{"formula": "(101) face of alpha-cristobalite SiO2 carrying 4.9 hydroxyls per square nanometre as single silanols", "case": "adsorbed product of the step O-AlMe2* + N2H4 → O-AlMe(NHNH2)* + CH4 (earlier: AlMe3 monomer binds at O-H and loses Me as CH4), coverage 0.61 per nm²", "xc": "r2SCAN on r2SCAN+rVV10 geometries", "remark": "the product may have lower forms", "vacuum level (VL) shift due to the adsorbate, referenced to the adsorbate-free surface [eV]": -0.56}
{"formula": "hydroxylated monoclinic HfO2(001), with 7.6 bridging OH per nm²", "case": "surface Hf atom (bonded to 5 O, and to F of the adsorbate; 1.2 Å below the adsorbate-free surface's top heavy atom) beside reacted XeF2 (split into Xe (with no bond to the surface) and 2 × F (on Hf)), coverage 0.95 per nm²", "xc": "r2SCAN ΔSCF on r2SCAN+rVV10 geometries", "remark": "its lab check passed, but had no case like this; its calibration, in a metal, may not carry over; other products may be lower; less sure for a transition metal in a compound", "Hf 4f7/2 BE (vs. E_vac of the adsorbate-free surface, one-point calibration to experiment) [eV]": 21.86}
{"formula": "m-ZrO2", "case": "La–Nb defect pair (La_Zr–Nb_Zr), charge -1, spin 1/2, about C1 symmetry, nucleus: Nb with 7 O at 1.98 to 2.29 Å, part of the defect and with the most spin", "xc": "DD-PBE0 on HSE06 geometries", "remark": "transition-metal guests' couplings missed their lab check; much of the isotropic part may be the PAW potential's error; the PAW potential put a test molecule's isotropic part far off; the orbital term is left out, and may be large", "isotropic HFCC of niobium-93 [MHz]": -237}
{"formula": "hafnon (HfSiO4)", "case": "Al–Ti defect pair (Al_Si–Ti_Hf), charge -1, Cs symmetry, local vibrational mode: the 2nd highest of 2, in a phonon gap", "xc": "r2SCAN", "remark": "its lab check passed, but had no case like this", "vibrational frequency in the harmonic approximation [cm⁻¹]": 782, "ω_harm (¹⁶O→¹⁸O, one O at 1.75 Å from defect Al) [cm⁻¹]": 758}